formula, symmetry, case, method, remark, result
Al6Cu6Ti, "Immm, #71", -, vdW-DF-cx, -, D(E) averaged from about 0.4 eV below to about 0.4 eV above E_F 0.327 states/eV per atom
Co3Fe, "P4/mmm, #123", -, HSE06, not the ground state, D(E) averaged from about 0.4 eV below to about 0.4 eV above E_F 0.410 states/eV per atom; spin polarization near the Fermi level -15.30 %; largest single-site spin moment (m_max) 3.297 μB
Hf3Sc2YC5N, "P1, #1", -, PBEsol, -, D(E) averaged from about 0.4 eV below to about 0.4 eV above E_F 0.374 states/eV per atom
NbAs, "Cmcm, #63", -, HSE06, -, D(E) averaged from about 0.4 eV below to about 0.4 eV above E_F 0.357 states/eV per atom
Al2Zn2Ti2Hf, "C2/m, #12", (001) plane strained biaxially by +1.5%, rMS-RPBEl, "doubtful: the average over energy may be far from the value at the Fermi level itself, and can even change the other way", D(E) averaged from about 0.4 eV below to about 0.4 eV above E_F 0.726 states/eV per atom
Zn3FeHf4, "P4/mmm, #123", antiferromagnetic order between adjacent (001) planes, LDA, -, D(E) averaged from about 0.4 eV below to about 0.4 eV above E_F 0.578 states/eV per atom; largest single-site spin moment (m_max) 0.703 μB
GaRu3Ge2, "P6/mmm, #191", ordered P6/mmm structure with 60% unlike-atom pairs, r²SCAN, -, D(E) averaged from about 0.4 eV below to about 0.4 eV above E_F 0.962 states/eV per atom
C18H8N4Te2, "C2/m, #12", -, r²SCAN+D3(BJ)-ATM, -, D(E) averaged from about 0.4 eV below to about 0.4 eV above E_F 0.123 states/eV per atom